Calculations on the (110) face of tetragonal La2H5 [No. 141] (3.9 Å film) with DFT-HSE06 yield a DOS within ~0.2 eV of EF of 0.141 states/eV per atom. Calculations on the (110) face of cubic TiPdCuIn [No. 216] (11.1 Å film) with DFT-r2SCAN yield a DOS within ~0.2 eV of EF of 0.729 states/eV per atom. With DFT (LDA), we obtain for the (001) surface of IrAg2Zn8 [Immm] (5.7 Å film) a DOS within ~0.2 eV of EF of 0.301 states/eV per atom. Calculations on the (110) face of tetragonal Nb8W [No. 139] (6.9 Å film) with DFT-r2SCAN yield a DOS within ~0.2 eV of EF of 1.179 states/eV per atom. With DFT-r2SCAN, we obtain for the (100) face of tetragonal CaMnSb2 [No. 129] (10.7 Å film) (remark: not the ground state) a DOS within ~0.2 eV of EF of 0.646 states/eV per atom, a spin polarization near EF of 7.99 % and a largest atomic spin magnetic moment of 3.649 μB. With vdW-DF2, we obtain for a thin (100)-oriented layer of HfAgZn (about 8 Å thick (on the ordered crystal's own axes), with Cu for the outermost Ag) a DOS within ~0.2 eV of EF of 0.880 states/eV per atom. With GAM, we obtain for the (110) surface of CuInSn [F-43m] (8.9 Å film) (remark: doubtful) a DOS within ~0.2 eV of EF of 0.316 states/eV per atom. With r²SCAN+SOC, we obtain for the (100) face of tetragonal Ir3RhAl4 [No. 139] (10.6 Å film) (remark: doubtful) a DOS within ~0.2 eV of EF of 0.319 states/eV per atom. With DFT-HSE06, we obtain for the (100) surface of SrMg2SnSi [I4mm] (9.2 Å film) a DOS within ~0.2 eV of EF of 0.317 states/eV per atom. Calculations on the (010) face of monoclinic Au4GeBi2 [No. 11] (9.2 Å film) with DFT-r2SCAN yield a DOS within ~0.2 eV of EF of 0.373 states/eV per atom. With DFT-r2SCAN, we obtain for the (10-10) face of trigonal Y3AsS2 [No. 164] (13.6 Å film) a DOS within ~0.2 eV of EF of 0.377 states/eV per atom. Calculations on the (100) face of tetragonal Ti6RhCu [No. 139] (4.3 Å film) with DFT (LDA) yield a DOS within ~0.2 eV of EF of 1.462 states/eV per atom. With DFT-r2SCAN, we obtain for the (11-20) face of hexagonal CaAuAs [No. 187] (15.2 Å film) a DOS within ~0.2 eV of EF of 0.234 states/eV per atom. Calculations on the (110) face of orthorhombic Ti3GaO [No. 63] (5.9 Å film) with DFT-r2SCAN yield a DOS within ~0.2 eV of EF of 0.919 states/eV per atom. Calculations on the (0001) surface of Nb2Co3Zn2 [R-3m] (12.6 Å film) with DFT-PBEsol yield a DOS within ~0.2 eV of EF of 0.547 states/eV per atom, a spin polarization near EF of 20.54 % and a largest atomic spin magnetic moment of 0.636 μB. With DFT-r2SCAN, we obtain for monoclinic Sc4BBrCl4 [No. 12] a DOS within ~0.2 eV of EF of 0.420 states/eV per atom.